Task: estimate the transition-state theory on optB88-vdW//r2SCAN+rVV10 (no better than guessing on published processes) result for the initial uptake of bis(tert-butylimido)bis(dimethylamido)molybdenum after the inhibitor aniline (100 Pa; a layer with a one-molecule gap in each cell wherever it stays) on pair of bare Mo(110) and, as its reference, amorphous SiO₂ with 4.1 OH/nm² (precursor pressure at the surface 10 Pa) (remark: r2SCAN+rVV10 missed its lab check on sticking probabilities; first steps on ideal surfaces, not a film's selectivity; one patch of a glass that a learned potential made; the slab has a lower form; this approach missed its lab check on selectivity; uptake on Mo(110) is rough; uptake on SiO2 may be too high).
Answer: log10 of the ratio of the uptake rate on Mo(110) to that on SiO₂ at 150 °C -0.8